1. orthorhombic Rb2Th2S5 in Cmce: r2SCAN+rVV10 electron effective mass 0.80 electron masses
2. monoclinic CoV2O6 in C2/c: r2SCAN+U electron mass (at 17° from c) 3.4 m_e, electron mass (at 17° from the normal to the bc plane) 8.0 m_e, electron mass (along b) 11 m_e
3. ZnBeTe2 in Pmn21: r2SCAN+rVV10 field gradient Vzz (Zn) -0.34 ×10²¹ V/m², field gradient's asymmetry (Zn) 0.93, quadrupole coupling size (Zn) 0.998 MHz, highest NQR line (Zn) 0.267 MHz, field gradient Vzz (Be) -0.034 ×10²¹ V/m², field gradient's asymmetry (Be) 0.29
4. rhombohedral ZrPd4Zn3 in R-3m: r2SCAN permittivity at 633 nm (ε1) 2.0, permittivity at 633 nm (ε2) 15